Simulation summary

Within r2SCAN+rVV10, MgHg3Br8 in R-3m is found to have a convex hull distance ΔE_hull of 24 meV per atom, an E_coh of 2.14 eV atom⁻¹, a ρ of 6.07 g/cm³ and a ΔE_f with SOC of -0.803 eV atom⁻¹. Within DFT-r2SCAN, Sc2NiS in Cmcm is found to have a formation energy from the elements of -1.27 eV atom⁻¹. Within DFT-r2SCAN, CaRuSi3 in I4mm is found to have an energy width ΔE of the hyperbolic window of 0.00 eV and an average interband ε₂ between 800 and 2500 nm of 50. Within r2SCAN shifted to the HSE06 gap, RbK3H4 in Pm-3m is found to have a n_∞ of 1.59, an ion-clamped dielectric constant of 2.52, a refractive index at 589 nm of 1.63, an Abbe value of 18, a lowest photon energy with direct absorption coefficient α_dir ≥ 1 μm⁻¹ of 4.15 eV and a calculated absorption onset relative to the band gap of 0.00 eV. Within DFT-r2SCAN, MoZnAl2 in I4/mmm is found to have a C11 of 265 GPa, a C12 of 143 GPa, a C13 of 59.2 GPa, a C33 of 334 GPa, a C44 of 112 GPa and a C66 of 179 GPa. BaYTe2F in P4/mmm was studied in r2SCAN+rVV10, where its electric field gradient (EFG) V_zz at tellurium nuclei equals 7.19 ×10²¹ V/m², its asymmetry parameter η of the Te EFG tensor equals 0.97, its electric field gradient (EFG) V_zz at fluorine nuclei equals 3.44 ×10²¹ V/m² and its asymmetry parameter η of the F EFG tensor equals 0.00. Within DFT-HSE06, HgAu2S2 in C2/m is found to have a calculated minimum direct band gap of 2.40 eV, a calculated E_g^SOC of 1.96 eV and a calculated smallest same-k valence-to-conduction gap with SOC of 2.26 eV. HgMo(SO4)2 in R-3 was studied in r2SCAN+U, where its average volume per atom equals 13.6 A^3/atom.